First-principles data

At the optB86b-vdW on r²SCAN geometries level, a Sc-for-Nb substitution (ScNb) in trigonal N1 Nb2 [P$\bar{3}$1m, trigonal] (element-rich limits at μ$_{i}$ = μ$_{i}$(pure element) or where a vacancy formation energy reaches zero, other compounds neglected) (remark: not checked against measurements) shows a heat of solution of bulk scandium at the Nb-rich limit of -0.70 eV and a heat of solution of bulk scandium at the N-rich limit of -2.27 eV.
According to r2SCAN, a Nb-for-Al substitution (NbAl) in tetragonal Al3 Ru2 [I4/mmm, tetragonal] (most stable of the symmetry-inequivalent sites) (remark: not checked against measurements) has a Nb impurity formation energy, referenced to bulk Nb and bulk Al of 0.10 eV.
According to PBEsol on r²SCAN geometries, Pd on N's site in VN [P-6m2] (remark: not checked against measurements) has a defect formation energy of dissolved Pd, chemical potentials set by bulk Pd and N$_{2}$ of 10.00 eV.
At the optB86b-vdW on r²SCAN geometries level, Au in an interstitial position (Au$_{\mathrm{i}}$) in orthorhombic Ir1 Si1 [Pnma, orthorhombic] (remark: not checked against measurements; it pushes an atom of Ir off its site) shows an Au defect formation energy (reference: elemental bulk Au) of 2.51 eV.
At the PBEsol on r²SCAN geometries level, an extra Ag atom in PSG with P:Si = 1:8 (total charge +2, E$_{F}$ halfway between the band edges, sample mean over cells with the metal at each cell's lowest-energy site) (remark: not checked against measurements; the glass is a bond-switching model; charge or spin leaves the guest in some cells) shows an E$_{sol}$ vs. bulk Ag of 5.14 eV and a solution energy relative to an isolated Ag atom of 2.05 eV.
At the r²SCAN on r²SCAN+rVV10 geometries level, one Ne atom in amorphous Y2Si2O7 (at one cell's lowest site, centred 2.56 Å from the nearest atom of the undisturbed glass, closest contact Ne to O 2.64 Å) (remark: not checked against measurements; a learned potential made the glass) shows a ΔE$_{sol}$ (free gas → dissolved state, negative if exothermic) of 0.10 eV.
According to r2SCAN, Hf on Si's site in TaSi2 [P6222] (rich limits set by the pure elements or spontaneous vacancies, ignoring other compounds) (remark: not checked against measurements) has a heat of solution of bulk hafnium at the Ta-rich limit of 1.09 eV and a heat of solution of bulk hafnium at the Si-rich limit of 1.78 eV.
According to PBEsol on rescaled r²SCAN geometries, interstitial P in Ta [Im-3m] (most stable site, P next to 6 Ta, P taken from PH3 with release of H2) (remark: not checked against measurements) has a dissolution energy neglecting zero-point vibrations of 0.44 eV and a zero-point-corrected dissolution energy (zero-point term from r²SCAN) of 0.29 eV.
At the r²SCAN+rVV10 on rescaled r²SCAN geometries level, fluorine trapped by the niobium vacancy in cubic C1 Nb1 [Fm$\bar{3}$m, cubic] (F at Nb vacancy, 5 Nb and 7 C neighbours, host C displaced off lattice sites, vacancy formation included, F from HF releasing H$_{2}$, elemental Nb reference) (remark: not checked against measurements; the defect's cell may have distorted, which slightly raises its energy) shows a dissolution energy neglecting zero-point vibrations of 5.18 eV and a zero-point-corrected dissolution energy (zero-point term from r²SCAN) of 5.11 eV.
According to PBEsol on rescaled r²SCAN geometries, P trapped at a vacancy in Al [Fm-3m] (P next to 12 Al, including the vacancy's formation, P taken from PH3 with release of H2) (remark: not checked against measurements) has a dissolution energy neglecting zero-point vibrations of 0.35 eV and a zero-point-corrected dissolution energy (zero-point term from r²SCAN) of 0.13 eV.
At the optB86b-vdW on r²SCAN geometries level, an In-for-Ru substitution (InRu) in cubic Al1 Ru1 [Pm$\bar{3}$m, cubic] (remark: not checked against measurements) shows an In impurity formation energy, referenced to bulk In and bulk Ru of 1.14 eV.
At the optB86b-vdW on r²SCAN geometries level, an Ag-for-Si substitution (AgSi) in hexagonal Pd2 Si1 [P$\bar{6}$2m, hexagonal] (lowest of the nonequivalent sites, elemental-reference or zero-vacancy-energy bounds for the rich limits, equilibrium with other compounds disregarded) (remark: not checked against measurements) shows a heat of solution of bulk silver at the Pd-rich limit of -0.06 eV and a heat of solution of bulk silver at the Si-rich limit of 1.96 eV.
At the RPBE on r²SCAN geometries level, Li on Os's site in OsAl [Pm-3m] (rich limits set by the pure elements or spontaneous vacancies, ignoring other compounds) (remark: not checked against measurements) shows a heat of solution of bulk lithium at the Os-rich limit of 0.32 eV and a heat of solution of bulk lithium at the Al-rich limit of -0.41 eV.
At the DD-PBE0 on r²SCAN geometries level, an interstitial Rh in organosilicate glass (SiCOH) where methyl groups number one-third of the Si atoms (charge state 0, ground-state site in each structural model, averaged over models) (remark: not checked against measurements; the glass is a bond-switching model) shows a solution energy relative to an isolated Rh atom of -1.04 eV.
At the r2SCAN level, Sc on Zr's site in ZrN [Fm-3m] (rich limits set by the pure elements or spontaneous vacancies, ignoring other compounds) (remark: not checked against measurements) shows a heat of solution of bulk scandium at the Zr-rich limit of -1.13 eV and a heat of solution of bulk scandium at the N-rich limit of -3.34 eV.
At the PBEsol on r²SCAN geometries level, interstitial Cr in Ta5N6 [P63/mcm] (remark: not checked against measurements) shows a Cr defect formation energy (reference: elemental bulk Cr) of 2.00 eV.
According to RPBE on rescaled r²SCAN geometries, sulfur trapped by the aluminum vacancy in trigonal Al3 Ni2 [P$\bar{3}$m1, trigonal] (symmetry-distinct Al site of lowest energy, 5 S–Ni and 6 S–Al contacts, vacancy creation included, S$_{2}$ gas and elemental Al as reservoirs) (remark: not checked against measurements) has a dissolution energy neglecting zero-point vibrations of 1.15 eV and a zero-point-corrected dissolution energy (zero-point term from r²SCAN) of 1.16 eV.
At the RPBE on r²SCAN geometries level, an Y-for-Ti substitution (YTi) in tetragonal N1 Ti2 [P4$_{2}$/mnm, tetragonal] (remark: not checked against measurements) shows an Y impurity formation energy, referenced to bulk Y and bulk Ti of 1.86 eV.
At the PBEsol on r²SCAN geometries level, a Pd-for-Ni substitution (PdNi) in cubic Ni3 Si1 [Pm$\bar{3}$m, cubic] (remark: not checked against measurements) shows a Pd impurity formation energy, referenced to bulk Pd and bulk Ni of 0.43 eV.
According to RPBE on r²SCAN geometries, a Sb-for-Al substitution (Sb$_{\mathrm{Al}}$) in hexagonal Al1 C1 V2 [P6$_{3}$/mmc, hexagonal] (remark: not checked against measurements) has a Sb impurity formation energy, referenced to bulk Sb and bulk Al of 0.78 eV.
At the RPBE on r²SCAN geometries level, Li in an interstitial position (Li$_{\mathrm{i}}$) in hexagonal C2 Si1 Ti3 [P6$_{3}$/mmc, hexagonal] (remark: not checked against measurements) shows a Li defect formation energy (reference: elemental bulk Li) of 1.28 eV.
According to DD-PBE0 on r²SCAN geometries, an extra Ir atom in amorphous Si4O5N2 (charge +2, Fermi level at mid-gap, mean over cells' lowest sites) (remark: not checked against measurements; a learned potential made the glass) has a solution energy relative to an isolated Ir atom of -0.82 eV.
At the r2SCAN level, a Co-for-Rh substitution (CoRh) in cubic Al1 Rh1 [Pm$\bar{3}$m, cubic] (element-rich limits at μ$_{i}$ = μ$_{i}$(pure element) or where a vacancy formation energy reaches zero, other compounds neglected) (remark: not checked against measurements) shows a heat of solution of bulk cobalt at the Rh-rich limit of 1.10 eV and a heat of solution of bulk cobalt at the Al-rich limit of -0.68 eV.
At the PBEsol on rescaled r²SCAN geometries level, interstitial N in Ag [Fm-3m] (most stable site, N next to 6 Ag, N taken from N2 gas) (remark: the same calculation in r2SCAN missed its lab check on heats of solution) shows a dissolution energy neglecting zero-point vibrations of 2.93 eV and a zero-point-corrected dissolution energy (zero-point term from r²SCAN) of 2.92 eV.